Q: What does DFT (PBE) give for the (100) surface of rutile TiO2 (space group P42/mnm) (7.0 Å film)?
A: The electron affinity is 5.68 eV.
When TiO2 (rutile, P42/mnm) is measured, the electron affinity is 3.9 eV (approximate).

Q: What does DFT (PBEsol) give for Ge5Si2C (space group #156) (remark: doubtful)?
A: The density of states within about 0.2 eV of the Fermi level is 0.089 states/eV per atom.

Task: estimate the DFT (r2SCAN) result for the (100) surface of Ag2S (space group #63) (7.0 Å thick film) (remark: doubtful: it includes the strain energy of another functional's geometry).
Answer: surface energy 0.45 J/m²

Q: What does DFT (r2SCAN) give for SnSi4C3Ge2 (space group R3m) (remark: doubtful: it includes the strain energy of another functional's geometry)?
A: The formation energy is 0.39 eV per atom.

Q: What does DFT (r2SCAN) give for the (110) surface of zinc blende ZnSe (space group #216) (10.0 Å thick film)?
A: The surface energy is 0.43 J/m².
When it is measured, the surface energy is 0.6 J/m² ((110) face, fracture energy, fracture experiments).

Q: What does hybrid DFT (HSE06) give for the (11-20) surface of Al2PAs (space group R3m) (5.9 Å film)?
A: The ionization potential is 5.91 eV.

Q: What does revPBE give for Fe4Ni (space group #12)?
A: The computed band gap is 0.00 eV.

Task: estimate the optB88-vdW result for the (001) surface of TiGe2O6 (space group #5) (5.9 Å thick film).
Answer: computed band gap 2.77 eV

Task: estimate the DFT (PBEsol) result for a neutral potassium monovacancy in KLaO2 (space group #166) (28-atom host supercell).
Answer: net spin moment of the cell 0.999 μB and largest spin moment on one atom 0.081 μB

Task: estimate the DFT (r2SCAN) result for Ag substituting for Au in ScAuSi (space group P-6m2) (1 in 8).
Answer: lattice constant a 4.229 Å, lattice constant c 6.868 Å, mean distance from the doped site to its 3 nearest neighbours 2.514 Å and change in volume per atom 0.129 %

Q: What does PET-OMat-S+D3(BJ) (machine-learned potential) give for the (010) surface of ZnCd2Hg3S3Te3 (space group #8) (6.5 Å thick film)?
A: The surface energy is 0.37 J/m².

Q: What does LDA+SOC give for a nanosheet of WSSe (space group #164) (layer count 2)?
A: The ionization potential is 5.80 eV.